DFT results

With r2SCAN+rVV10, we obtain for gallium and tantalum co-doped Hf₀.₅Zr₀.₅O₂, antipolar orthorhombic phase (Pbca), at 12.5% and 12.5% of cation sites, respectively (0 GPa, Hf₁₂Zr₁₂Ga₄Ta₄O₆₄ quasirandom supercell, single configuration) an effective coordination number around Ga of 5.7, a mean bond length at Ga sites of 2.041 angstrom, an effective coordination number around Hf of 6.8, a mean bond length at Hf sites of 2.130 angstrom, an effective coordination number around Zr of 6.8 and a mean bond length at Zr sites of 2.139 angstrom.
Calculations on a-In-Ga-O (In:Ga = 1:1) containing an H_i defect (Δμ = 0 relative to ½H₂, EF = CBM, sample 5 with 180 atoms) with HSE06 (relaxed in HSE06) (remark: a learned potential made the glass; not checked against measurements) yield a defect formation energy at the lowest-energy site, q = +1 of -1.09 eV and a defect formation energy at the lowest-energy site (q = -1, only the hydride counted for q = -1) of 0.82 eV.
With r2SCAN+rVV10, we obtain for tetragonal (P42/nmc) Hf0.5Zr0.5O2 (clamped to the polar phase's (001) plane at +1% biaxial strain, in its own lowest orientation, one quasi-random Hf16Zr16O64 cell) an effective coordination number around Hf of 6.1, a mean bond length at Hf sites of 2.129 angstrom, an effective coordination number around Zr of 6.2, a mean bond length at Zr sites of 2.144 angstrom, an effective coordination number around O of 3.1 and a mean bond length at O sites of 2.137 angstrom.
Calculations on gaseous PdH2 (name: palladium dihydride) with binary-encounter-Bethe (BEB) theory on Hartree-Fock orbitals with an ωB97M-V threshold (remark: not checked against measurements; Hartree-Fock's electronic state may differ from DFT's; a species has a lower, rearranged form) yield a total electron-impact ionization cross section Q_ion(70 eV) of 5.90 Å², a total electron-impact ionization cross section Q_ion(100 eV) of 5.83 Å², a total electron-impact ionization cross section Q_ion(200 eV) of 4.83 Å², a total electron-impact ionization cross section Q_ion(500 eV) of 2.98 Å² and a total electron-impact ionization cross section Q_ion(1000 eV) of 1.84 Å².
With r2SCAN meta-GGA, we obtain for an In atom (bonded to 6 O at 2.06 to 2.39 Å) in InGaZnO₄ in the amorphous phase (quenched structure 3, no defects) (remark: such values missed their lab check, which had only other elements; a learned potential made the glass) a C_Q (e²qQ/h) of ¹¹⁵In of -258 MHz and a ηQ of 0.52.
Calculations on the (111) surface of PtSi (space group Pnma) (outer planes as cut: Pt/Si/Pt/Si2 at depths of 0.0/0.8/1.1/1.2 Å, axes: 5.7 × 3.6 × 6.0 Å) with r2SCAN+rVV10//rev-vdW-DF2 (remark: not checked against measurements) yield an E_vac − EF of 5.2 eV. In experiments on PtSi (Pnma), the work function is 4.97 eV.
Calculations on the gas-phase reaction between MoO₂Cl₂ and SiH₄ yielding the addition product MoO(SiH₃)(OH)Cl₂ with transition-state theory with Eckart tunneling on PW6B95-D3(BJ)//ωB97X-D3(BJ) (remark: not checked against measurements; may be far slower at low pressure) yield a log10 of the bimolecular rate constant in cm³/(molecule·s) at 100 °C (high-pressure limit) of -36.5, a log10 of the bimolecular rate constant in cm³/(molecule·s) at 200 °C (high-pressure limit) of -31.7, a log10 of the bimolecular rate constant in cm³/(molecule·s) at 300 °C (high-pressure limit) of -28.5 and a log10 of the bimolecular rate constant in cm³/(molecule·s) at 400 °C (high-pressure limit) of -26.1.
Calculations on an In atom (bonded to 5 O at 2.08 to 2.18 Å; 2.6 Å from the defect's centre; 4.5 Å into the amorphous InGaZnO4 from the interface) at an O vacancy (charge 0; 5.2 Å into the amorphous InGaZnO4 from the interface) in a stack of amorphous HfO₂/amorphous InGaZnO₄ heterostructure with HSE06 hybrid DFT (remark: one small model of the interface) yield a q_In (IAO, ground state) of 1.15 e.
Calculations on the gas-phase reaction InMe2(CH2SiMe3) → InMe2 + CH2SiMe3 with ωB97M-V//PBE0-D3(BJ) (remark: not checked against measurements) yield a bond strength as the dissociation enthalpy at T = 298 K of 276.0 kJ mol⁻¹, a Gibbs free energy of reaction at 298 K and 1 bar of 220 kJ mol⁻¹, a Gibbs free energy of reaction at 500 K and 1 bar of 179 kJ mol⁻¹ and a Gibbs free energy of reaction at 700 K and 1 bar of 138 kJ mol⁻¹.
With PBE0-D3(BJ)//ωB97X-D3(BJ), we obtain for the gas-phase reaction MoF6 + C6H5OH → Mo(OC6H5)F5 + HF (second reactant: a molecular model of a phenolic hydroxyl; surface modeled: an oxidised carbon mask, or a resist) (remark: not checked against measurements) an activation enthalpy at 298 K relative to the separated reactants on the singlet surface of 50.5 kJ mol⁻¹.
With r2SCAN+rVV10, we obtain for a surface O atom (bonded to Ga, and to Mo of the adsorbate; 0.1 Å below the adsorbate-free surface's top heavy atom) beside the adsorbed product of the step O-H* + MoO2Cl2 → O-MoO2Cl* + HCl on GaAs(110), with one OH on each top Ga and one H on each top As (coverage 0.74 per nm²) (remark: the surface is metastable, as it has a lower form; the product may have lower forms) a bond distance R(O–Ga) of 1.88 angstrom and an O–Mo bond length to the adsorbate of 1.80 angstrom.
Calculations on a freestanding (111) thin film (t = 0.92 nm) of titanium aluminide (TiAl) (space group P4/mmm, tetragonal) (4 atomic monolayers, 4-atom cell indexing) with PBEsol on rescaled r2SCAN geometries (remark: this method missed its lab check on elements' work functions) yield a work function of 4.37 eV.
With PBEsol ΔSCF on r2SCAN+rVV10 geometries, we obtain for an N atom (bonded to 2 C and Si, and to Si of the surface) of intact adsorbed SiH2(NMe2)2 on bare NiSi (010) substrate (Pnma axes, b < a, c) (at a coverage of 0.89/nm²) (remark: its lab check passed, but had no case like this; the thin slab distorts; the surface is metastable, as it has a lower form) a N 1s core-level binding energy relative to EF (calibrated against one experimental peak) of 400.06 eV.
With harmonic transition-state theory on rev-vdW-DF2, we obtain for dissociation of adsorbed cyclo[C(CC)CHCHCHCHCH] into cyclo[C(CC)CCHCHCHCH]* and H* on Mo(111) (remark: this method missed its lab check on barriers) a log10 of the rate constant of the forward reaction in s⁻¹ at 200 °C of 7.7, a log10 of the rate constant of the forward reaction in s⁻¹ at 300 °C of 8.7 and a log10 of the rate constant of the forward reaction in s⁻¹ at 400 °C of 9.4.
Calculations on YRh₃Si₂ (space group Imma, orthorhombic) (r²SCAN geometry, c < a < b setting) with LAK yield a mean Fermi velocity vF of 5.74 ×10⁵ m/s.
Calculations on SiH(CH₃)₃ + OH → SiH(CH₂)(CH₃)₂ + H₂O (abstraction, gas phase) with CCSD(T)//ωB97X-D3(BJ) (remark: the same calculation in ωB97M-V missed its lab check on activation energies) yield an activation enthalpy ΔH‡ at 298 K for the doublet pathway from isolated reactants of 6.2 kJ mol⁻¹.
Calculations on the reaction Hf-O + NH3 → Hf-NH2 + H-O of one molecule with one Hf-O bond in amorphous HfO2 (at one 2.2 Å bond picked as typical, with the attacked Hf bonded to 6 O, and the leaving O to 4 Hf at angles of 99°, 102° and 105° to the bond, at the transition state) with r2SCAN+rVV10 (remark: a learned potential made the glass; other bonds change too; the attacked bond doesn't fully break) yield an imaginary frequency (rest of the glass fixed) of 324 1/cm, a d(Hf–O) between the attacked and leaving atoms of 2.33 angstrom, a distance between the attacked Hf and the N of the molecule of 2.20 angstrom, a N(molecule)–H(transferred) distance of 1.65 angstrom and a distance of the transferred hydrogen atom from the leaving oxygen atom of 1.09 angstrom.
With DD-r2SCAN, we obtain for Al on Hf's site next to a vacancy of O in HfZrO4 (space group Pc) (an ordered alloy, in its lowest form at each charge) (remark: its two charges lie on unlike sites or axes; not checked against measurements) a (+1/0) donor level above the valence band of 4.42 eV, a rate of change with pressure of ET − EV for the (+1/0) level of -42 meV/GPa and a rate of change with pressure of EC − ET for the (+1/0) level of 56 meV/GPa.
Calculations on substitutional F on the O site in amorphous In-Ga-O (In:Ga = 2:1) (on a threefold-coordinated O site with Ga (1.92, 1.94 Å) and In (2.06 Å) neighbors in the pristine host) with HSE06 (relaxed in HSE06) (remark: a learned potential made the glass; not checked against measurements; one site in one model; includes a lasting rearrangement of the glass; the glass itself moved as HSE06 relaxed it) yield an energy change on filling the oxygen vacancy from ½F₂ (charge 0 before and +1 after, Fermi level at the conduction band edge, negative if favourable) of -4.44 eV and an energy change on filling the oxygen vacancy from ½F₂ (charge +2 before and +1 after, Fermi level at the conduction band edge, negative if favourable) of -3.55 eV.
Calculations on an N atom (in C6H18HfN3; bonded to 2 C and Hf; one of 2 alike) of the adsorbed product of the step O-Hf(NEtMe)3* + NH3 → O-Hf(NH2)(NEtMe)2* + HNEtMe (earlier: Hf(NEtMe)4 binds at O-H and loses NEtMe as HNEtMe) on (101)-oriented α-cristobalite SiO₂ with a single-silanol surface concentration of 4.9 × 10¹⁴ cm⁻² (at a coverage of 0.61/nm²) with r2SCAN ΔSCF on r2SCAN+rVV10 geometries (remark: not checked against measurements; the product may have lower forms) yield a N 1s BE shift with respect to N attached to 2 C and one Hf in gas-phase tetrakis(ethylmethylamino)hafnium of 0.08 eV, an initial-state component of the N 1s XPS chemical shift relative to nitrogen bonded to 2 C and Hf in gaseous tetrakis(ethylmethylamido)hafnium of 0.52 eV and a contribution of final-state effects to the N 1s XPS shift relative to nitrogen bonded to 2 C and Hf in gaseous tetrakis(ethylmethylamido)hafnium of -0.44 eV.
Calculations on an antiparallel bilayer of SnS2 in AbC AcB stacking (at -2% biaxial strain, sites lettered from the bottom, anions in capitals) with r2SCAN+rVV10 (remark: not checked against measurements) yield an interlayer separation measured between the facing planes of atoms of 3.103 angstrom, a potential step ΔV (upper minus lower vacuum) of 2.1 mV, a rigid-layer shear (C) mode frequency of 17.8 1/cm, a layer-breathing phonon frequency with the layers treated as rigid of 31.8 1/cm, a site-averaged interlayer electrostatic potential difference φ_upper − φ_lower of 2.7 mV and a 2D electron density lost by the bottom layer to the top layer of -0.06 ×10¹² cm⁻².
Calculations on CaIr₂B₂ (space group Fddd, orthorhombic) (r2SCAN-optimized geometry with lattice parameters a < b < c) with HSE06 + Boltzmann transport with a constant mean free path (remark: not checked against measurements) yield a Δρ⊥/ρ0 (orbital, averaged over three axes, Bλ = 100 T·nm) of 1.6 %, a Δρ⊥/ρ0 (orbital, averaged over three axes, Bλ = 1000 T·nm) of 62 %, an orbital magnetoresistance with field parallel to current (average of three axes, B times mean free path = 100 T nm) of 0.65 % and an orbital magnetoresistance with field parallel to current (average of three axes, B times mean free path = 1000 T nm) of 14 %.
Calculations on atomic I adsorbed on Si-terminated hexagonal MoSi2(10-11) with rev-vdW-DF2 (remark: the surface itself rearranges) yield a minimum bond length from adsorbed-species iodine to surface silicon of 2.61 angstrom and a minimum bond length from adsorbed-species iodine to surface molybdenum of 2.90 angstrom.
Calculations on Pd on Si's site in β-Si3N4 (space group P63/m) (in its lowest form at each charge) with r2SCAN meta-GGA (remark: the spin is unsure; the supercell may bias an open shell's anisotropy; not checked against measurements) yield a biaxial strain coefficient of the formation energy ((001) plane, tensile strain positive) in charge state -1, Fermi energy at the valence-band maximum of -273 meV/%, a strain sensitivity of the defect formation energy under [100] uniaxial tensile stress, signed minimum over orientations (q = -1, Fermi level at VBM) of -128 meV/% and a strain coefficient of the formation energy (tension positive) for uniaxial loading along [100] with free lateral relaxation, most positive over orientations, charge -1, Fermi level at EV of -35 meV/%.